Calculated properties

trigonal Ni3Au2CuSn6 (P-31m, no. 162); BEEF-vdW; D(E) averaged from about 0.4 eV below to about 0.4 eV above EF: 0.431 states/eV per atom